DFT results

compound; system; method; remark; quadrupole coupling C_Q of ⁶⁷Zn [MHz]
amorphous InGaZnO₄ generated with a cooling rate of 270 K/ps; "Zn atom (bonded to 4 O; 3.88 Å from the defect) at interstitial H (charge -1; as a hydroxyl; nearest metals Ga at 2.3 Å, Ga at 2.6 Å, In at 2.9 Å, Ga at 2.9 Å and Zn at 3.0 Å)"; LAK on r2SCAN geometries; "such values missed their lab check; a learned potential made the glass; metals trap two of the electrons, and in HSE06 such forms are almost never as stable as charge +1; includes a lasting rearrangement of the glass"; -8.6